Computed values

Within r²SCAN+rVV10, a top Mn atom (originally bonded to 5 Cl) carrying 1 acac (the surface has 1 Cl fewer) on MnCl2 (10-14) (1.58 nm² supercell) is found to have a Mn Bader charge of 1.45 e, a Σq_Bader over the ligands of -0.73 e, a distance the Mn atom is displaced outwards of 0.08 Å, a shortest bond distance from the Mn atom to the surface of 2.43 Å and a number of unbroken bonds between the Mn atom and the surface of 4.
Within HSE, intralayer Mn interstitial in free-standing monolayer 2H-WS2 (remark: the same atoms are lower as another defect; such sites, shapes and spins missed their lab check) is found to have an atomic charge of Mn by Bader partitioning, total charge -1 of 0.91 e, a nearest-neighbor Mn–W distance in charge state -2 of 2.16 Å and an atomic charge of Mn by Bader partitioning, total charge -2 of 0.74 e.